Calculated properties

[r2SCAN on a learned potential's geometries] an extra H atom in amorphous Cu60Zr40, mean over cells (remark: a learned potential made the glass): mean hop length along the easiest endless path = 1.4 angstrom